Calculated properties

With r2SCAN, we obtain for MoCuSi2 (space group P4/nmm) a crystal density of 6.88 g/cc, an energy above the lowest-energy combination of other phases of 46 meV/atom, a cohesive energy per atom of 5.02 eV atom⁻¹ and a total DOS at the Fermi energy of 0.18 per eV per atom. With PET-MAD, harmonic, on a structure that the potential relaxed and DFT didn't, we obtain for ScMg3N3 (space group P63/mmc) a frequency of the softest zone-centre optic mode with a machine-learning interatomic potential (negative when imaginary) of 91 cm-1, a highest Γ-point phonon frequency without LO-TO splitting (machine-learning potential) of 724 cm-1, a lowest phonon frequency at cell-doubling wavevectors from a machine-learning potential (negative if imaginary) of 54 cm-1, a largest imaginary phonon frequency from a machine-learning potential (given as negative, 0 if none) of 0 cm-1, a phonon ω_max (MLIP) of 754 cm-1 and an average vibrational frequency calculated with a machine-learned force field of 379 cm-1. With r2SCAN, we obtain for RuScGdLa2I5 (space group P1) a crystal density of 5.52 g/cc, an energy above the lowest-energy combination of other phases of 69 meV/atom and a cohesive energy per atom of 4.14 eV atom⁻¹. With r2SCAN, we obtain for Ge2MoS7 (space group P2) a crystal density of 3.20 g/cc, an energy above the lowest-energy combination of other phases of 37 meV/atom and a cohesive energy per atom of 3.90 eV atom⁻¹.